Simulation summary

Ta₂Mo₅(0001) (R3̄m), film 12.8 angstroms in thickness by MACE-MPA-0 (machine-learned potential) -> surface energy 3.1 J/m2
MnAu₃, thin (0001)-oriented layer, around 9 angstroms thick, outermost gold swapped out for palladium by PBEsol+DMFT -> largest lasting moment of a d shell in the paramagnet 4.189 μB, largest instantaneous moment of a d shell 4.247 μB
WMo₃CrC₅ (Amm2), Co substitutional on Cr, 1/5 substitution by PBEsol -> substitution energy 1.7 eV
Ga₃N₂P (Cm), Si substitutional on N (site 3 of 4), 1/12 substitution by HSE06 -> theoretical widest gap near the Fermi level 0.323 eV, theoretical gap between filled and empty levels 0.323 eV, net spin moment of the cell 1 μB, largest spin moment on one atom 0.221 μB
Hf₄MoPd(101) (P4/mmm), film 9.4 angstroms in thickness by rev-vdW-DF2 -> work function 3.5 eV
Ga5P4Sb (I-4) by r²SCAN -> energy of formation -0.4 eV/atom
WAlO₄(010) (P2₁/c), film 9.0 angstroms in thickness by LDA -> density of states within about 0.2 eV of the Fermi level 0.423 states/eV per atom
HfAu₅(010) (Cmmm), film 12.0 angstroms in thickness by TASK -> density of states within about 0.2 eV of the Fermi level 0.413 states/eV per atom
Fe₂TlS₂(100) (I4/mmm), film 7.3 angstroms in thickness by LDA -> density of states within about 0.2 eV of the Fermi level 0.644 states/eV per atom
La₅Ga₄Al (P4/mmm), neutral Al monovacancy, supercell size: 40 atoms by HSE06 -> density of states within about 0.4 eV of the Fermi level 0.488 states/eV per atom
6H-BaFeO3 (P63/mmc), La substituting for Ba (site 2 of 2), 1 in 6 by PBEsol -> substitution energy -2.1 eV
FeOCl-type zirconium nitride chloride, two-dimensional structure, 1 monolayer by LDA -> electron affinity 4.9 eV
zirconium ditelluride (P6₃mc), Y substitutional on Zr, 25% Y doping by TM -> density of states within about 0.4 eV of the Fermi level 0.383 states/eV per atom
La₅Ge₂Te (Fmmm), neutral Te monovacancy, 32-atom host supercell, chemical potentials taken from the elemental phases by BEEF-vdW (remark: doubtful: it includes the strain energy of another functional's geometry) -> defect formation energy 3.9 eV
Ge₂Si₅C (Cm) by GFN1-xTB (tight binding) -> density of states within about 0.4 eV of the Fermi level 0.077 states/eV per atom
NiGaSn (F4̄3m), neutral Ni monovacancy, supercell size: 24 atoms by HISS -> density of states within about 0.4 eV of the Fermi level 0.273 states/eV per atom